Crystal  Space group  System  Theory  Remark  Result
gas-phase proton-transfer reaction RhCl(CO)2 + HBr → RhBr(CO)2 + HCl  -  -  CCSD(T)//ωB97X-D3(BJ)  the same calculation in ωB97M-V missed its lab check on transition metals' reaction enthalpies  enthalpy change from reactants to products at 298 K -20.5 kJ/mol
interstitial O in amorphous In-Ga-Zn oxide (In:Ga:Zn = 5:1:6)  -  Fermi level at the conduction band minimum, against ½O2  HSE06 (relaxed in HSE06)  a learned potential made the glass; not checked against measurements, and a related check on crystals missed  formation energy standard deviation among defect sites, charge -2 0.30 eV
wurtzite AlN  P63mc  Ga on Al's site next to Li on Al's site, charge -1, spin 1/2, about Cs symmetry, nucleus: Al with 4 N at 1.87 to 1.91 Å, 1.88 Å from the atom with the most spin, mean of 2 alike  HSE06 hybrid DFT  the isotropic part lacks core polarization  smallest-magnitude principal value of the ²⁷Al hyperfine tensor -25.2 MHz; intermediate-magnitude principal value of the ²⁷Al hyperfine tensor -28.0 MHz; largest-magnitude principal value of the ²⁷Al hyperfine tensor -28.8 MHz
rhombohedral LaAlO3  R-3c  arsenic incorporated on the lanthanum sublattice (AsLa)  r2SCAN with HSE06 band edges  a further charge may be stable  most positive stable charge 2 e; lower limit of the stable charge states -2 e
PtSSe stacked AbC AcB on a SnS2 layer, its Se side down and S side up (Se-Pt-S)  -  sites lettered from the bottom, anions in capitals, strained to a common lattice  rev-vdW-DF2  not checked against measurements  electrostatic potential jump from the vacuum below to the vacuum above -620.1 mV; frequency of the shearing vibration between rigid layers 17.8 cm⁻¹; interlayer breathing frequency ω_LB in the rigid-layer model 30.2 cm⁻¹
alpha-GaN  -  iron incorporated on the gallium sublattice complexed with germanium incorporated on the gallium sublattice (FeGa–GeGa), charge +1, spin 5/2, about Cs symmetry, nucleus: Ga with 4 N at 1.94 to 1.95 Å, 3.18 Å from the atom with the most spin, mean of 2 alike  HSE06 hybrid DFT  the isotropic part lacks core polarization  ⁶⁹Ga isotropic hyperfine coupling 5.41 MHz; ⁶⁹Ga anisotropic hyperfine parameter b (A∥ = a + 2b) 0.98 MHz
polar orthorhombic (Pca21) ZrO2 with Y on 9.38% of the cation sites and V on 9.38% of the cation sites  -  stress-free, one quasi-random Zr26Y3V3O64 cell, uniform polarization reversal through the tetragonal structure  r2SCAN+rVV10  not checked against measurements; the polar phase is strongly distorted  ferroelectric switching barrier 19.6 meV per formula unit; energy difference between the reversed and initial states at fixed dopant positions 10.2 meV per formula unit; ferroelectric polarization P_s along c, half of the total reversal 2P_s 37.0 μC/cm²
a free-standing (0001) film of 7 cation layers cut from wurtzite (P63mc) AlN  -  2×2 cell, with 3 × (OH⁻ added on the positive face and H⁺ added on the negative face), doped with 1 Lu for Al per 33 Å² cell, dopants in the outermost cation layer at the polarization's negative face  r2SCAN+rVV10  not checked against measurements  layer-resolved mean bond-vector change on doping, cation layer 7 from the positive polar surface 0.19 Å
theta-Al2O3  -  gallium incorporated on the aluminum sublattice complexed with nitrogen incorporated on the oxygen sublattice (GaAl–NO), in its lowest form at each charge  r2SCAN meta-GGA  not checked against measurements  V_rel (q = 0) 4.7 Å³
bilayer of GaSe-type Ga2SSe (Se-Ga-Ga-S from the bottom) on HfS2 in AbC AccA stacking  -  sites lettered from the bottom, anions in capitals, strained to a common lattice  DFT-LDA  not checked against measurements  VBM energy with the top-side vacuum level set to zero -6.198 eV; energy of the conduction band bottom with the top-side vacuum level set to zero -5.549 eV
ZB GaAs  -  chromium incorporated on the gallium sublattice (CrGa), neutral, 3 unpaired electrons  PBEsol (partly with r2SCAN force constants) + T-matrix and Boltzmann transport  the same calculation in r2SCAN missed its lab check; leaves out scattering by the defect's spin or reorientation; rough, as its electronic state depends on the k-points  κ_lat(300 K) at a defect concentration of 1×10¹⁷ cm⁻³ 35.6 W/(m K); lattice thermal conductivity at 300 K for a defect concentration of 1 × 10¹⁸ cm⁻³ 33.4 W/(m K); lattice thermal conductivity at 300 K for a defect concentration of 1 × 10¹⁹ cm⁻³ 26.5 W/(m K); κ_latt(300 K) at a defect concentration of 1×10²⁰ cm⁻³ 14.8 W/(m K); κ_ph (T = 300 K, n_def = 1 × 10²¹ cm⁻³) 5.35 W/(m K)
the reaction RhF6* → RhF5* + F* on Rh(111) precovered with 6.0 CH3 per nm²  -  1.01 nm² cell  harmonic transition-state theory on RPBE//rev-vdW-DF2  the search may have missed a lower arrangement of the layer; any barrier to entering the layer is left out; may be too fast, as any rise to the separated fragments isn't counted  log10 γ (reaction probability per gas-phase collision with the surface, no blocking by the layer, 300 °C) 0.0
BN  F-43m  C on N's site next to a vacancy of B, charge 0, spin 1, about C3v symmetry, nucleus: B with 4 N at 1.56 Å, 2.89 Å from the atom with the most spin, mean of 3 alike  HSE06 hybrid DFT  in a test radical the isotropic part was over 25% off the all-electron value  isotropic hyperfine parameter a for ¹¹B -1.07 MHz; ¹¹B anisotropic hyperfine constant b (A∥ = a + 2b) 0.40 MHz
(La, Ta) co-doped monoclinic Hf0.5Zr0.5O2 (P21/c) with 6.25% La and 6.25% Ta on the cation sites  -  clamped to the polar phase's (001) plane at 0% biaxial strain, in its own lowest orientation, one quasi-random Hf14Zr14La2Ta2O64 cell  DFT-LDA  not checked against measurements  energy referenced to the polar Pca21 film -19.3 meV per formula unit
Si dangling bond with three Si back-bonds in the near-interface region of Si(001) covered by SiO2, model 3  -  0.8 Å into the Si from interface 2, total charge 0, reaction: Si• + HF → Si-F + H  LC-ωPBE  one path at one site in one model; not checked against measurements  reaction energy from isolated reactants to isolated products 0.29 eV
amorphous multicomponent oxide with In, Ga and Zn cations in a mole ratio of 10:1:1  -  O atom (bonded to 3 In and 1 Zn; 2.72 Å from the defect) at an O vacancy (charge +2; the missing O was bonded to 2 In and 1 Zn; nearest metals Zn at 1.7 Å, In at 2.5 Å, In at 2.6 Å, In at 3.4 Å and In at 3.5 Å)  HSE06 on r2SCAN geometries  such values missed their lab check; a learned potential made the glass  ¹⁷O NMR quadrupolar coupling parameter C_Q -3.79 MHz